Calculated properties

We ran r2SCAN on Hf2Co12P7 (space group No. 174) and found that its Hf 5d orbital occupancy per atom is 3.3, its E_F-referenced center of mass of the occupied Hf 5d partial DOS is -3.68 eV, its Co 3d orbital occupancy per atom is 7.9, its E_F-referenced center of mass of the occupied Co 3d partial DOS is -2.44 eV, its P 3p orbital occupancy per atom is 3.7 and its E_F-referenced center of mass of the occupied P 3p partial DOS is -5.87 eV.

When Tl2AcSbTe4 (space group P2/m) is calculated with HSE06, the calculated E_g^dir is 1.15 eV, the calculated band gap with SOC is 0.07 eV and the calculated lowest direct bandgap including spin-orbit interaction is 0.80 eV.